Computed values

| crystal | space group | case | measured | theory | remark | result |
|---|---|---|---|---|---|---|
| Ba2SrH4(CN2) | P4/mbm | - | - | r2SCAN | - | ρ 3.79 g cm⁻³; energy relative to the most stable decomposition products 34 meV atom⁻¹; energy of cohesion 3.98 eV/atom |
| anti-Ruddlesden-Popper Sr4P2O | I4/mmm | - | - | r²SCAN+rVV10 | - | ρ 3.90 g cm⁻³; energy relative to the most stable decomposition products -32 meV atom⁻¹; energy of cohesion 4.34 eV/atom |
| Li3RuIr6 | P-6m2 | - | - | r²SCAN+rVV10 | - | G-modulus 101 GPa; E-modulus 256 GPa |
| Sc4SeS4 (001) | I4/m | - | - | r2SCAN | on (001), O next to Sc, H to Se | r2SCAN E_act for surface dissociation of H2O (gas-phase initial state) 0.30 eV; r²SCAN barrier height ΔE‡ for dissociating adsorbed H2O 1.13 eV; H2O dissociation TS energy (r2SCAN) 0.3 eV; energy of dissociatively adsorbed H2O with adjacent fragments, using the r²SCAN functional 0.17 eV |
| RuIr3Sn8 | Pm-3m | - | - | r2SCAN | - | ρ 10.50 g cm⁻³; energy relative to the most stable decomposition products 37 meV atom⁻¹; energy of cohesion 4.71 eV/atom; density of states at the Fermi energy 0.47 per eV per atom |
| Li2SrSn2Te4 | R-3m | - | - | r2SCAN | - | net spin moment 0.0 μ_B/atom |
| PrSi2 | I41/amd | (103) surface | - | r2SCAN | - | surface energy 0.8 J m-2 |
| MgAl2O4 spinel | Fd-3m | - | bulk modulus 203.1 GPa (spinel) | PBEsol | - | compression modulus 190 GPa |
| Na2LaNdTe4 (31-1) | Cm | - | - | r2SCAN | - | surface energy 0.3 J m-2 |
| Zr2WRe3 (10-14) | R-3 | - | - | r2SCAN | - | work function 4.1 eV |
| BeAl2SiO6 | Pmna | (100) surface | - | r2SCAN | - | surface energy 1.8 J m-2 |
| GaAlN2 (110) | Pmc2_1 | - | - | r²SCAN+rVV10 | - | surface energy 2.3 J m-2 |
| PdTi8As4Te8 | R3m | - | - | r2SCAN | - | cell volume per atom 24 Å3/atom |
| TlCd15Be4S20 | P1 | - | - | r²SCANh | - | ρ 4.67 g cm⁻³ |
| Sr7Ru12O36(O2)2 | P-1 | - | - | r2SCAN | - | ρ 4.94 g cm⁻³; energy relative to the most stable decomposition products 22 meV atom⁻¹ |
| Mg3Ag5 | Cmmm | - | - | LDA | - | cell volume per atom 17 Å3/atom |
| MgCr3N4 | Cmmm | - | - | r2SCAN | - | G-modulus 185 GPa; E-modulus 446 GPa |
| SrAl2ThO6 | Cmcm | - | - | DD-RSH-CAM with spin-orbit coupling | - | calculated E_gap 6.9 eV |
| Ca2Y2HfCO2N2 | R3m | - | - | r2SCAN | - | cell volume per atom 14 Å3/atom |
| ReB2-type ruthenium diboride (10-10) | P6_3/mmc | slab: large | - | learned potential, on a structure that it relaxed and DFT didn't | - | MLIP adsorption energy of H2O at the MLIP-relaxed geometry, without DFT relaxation -0.70 eV; MLIP adsorption energy of NH3 at the MLIP-relaxed geometry, without DFT relaxation -1.58 eV; E_ads(H2O) − E_ads(NH3) (MLIP energies, MLIP-relaxed geometry, no DFT relaxation) 0.89 eV |
| Ba2La3Ru3 | P6_3/mcm | - | - | r²SCAN+rVV10 | - | heat of formation 0.0 eV/atom |
| 3R-niobium diselenide | R3m | - | - | vdW-DF-cx | - | net spin moment 0.0 μ_B/atom |
| VIr3 (0001) | P6_3/mmc | slab: large | - | BEEF-vdW, on RPBE's structures | - | adsorption energy ΔE_O calculated with the BEEF-vdW functional -0.43 eV; BEEF-vdW adsorption energy of CO -1.98 eV; BEEF-vdW adsorption energy difference E_ads(O) − E_ads(CO) 1.55 eV |
| MnHfN2 (110) | Pna2_1 | - | - | r2SCAN | - | surface energy 1.6 J m-2 |
| TeSe (010) | P1 | - | - | r²SCAN+rVV10 | - | surface energy 0.2 J m-2 |
| PdNb9S16 | P-3m1 | - | - | r2SCAN | - | heat of formation -1.2 eV/atom |
| ScHfW3C5 | Pmn2_1 | - | - | r2SCAN | - | calculated E_gap 0.0 eV |
| hafnium(IV) nitride (Hf3N4) | C2/m | - | - | PBEsol | - | heat of formation -1.7 eV/atom |
| Pt3Sb2 | Pnma | - | - | a learned potential, on a structure that the potential relaxed and DFT didn't | - | volume after relaxation with a machine-learning interatomic potential instead of DFT 18.85 Å3/atom; formation energy from a machine-learning potential on its own relaxed structure without DFT relaxation -0.199 eV/atom; MLIP energy above competing phases (MLIP-relaxed structure, no DFT relaxation) 164 meV atom⁻¹ |
| L21 Fe2TiSi | - | elements: Fe and Ti | - | r2SCAN | - | energy cost of the most favourable interchange of one iron atom and one titanium atom 3.19 eV |
| Ag6As4O13F | Cm | - | - | r2SCAN | - | heat of formation -0.9 eV/atom |
| Li4CaIn2GeTe4S4 | P-42m | - | - | r2SCAN | - | compression modulus 32 GPa |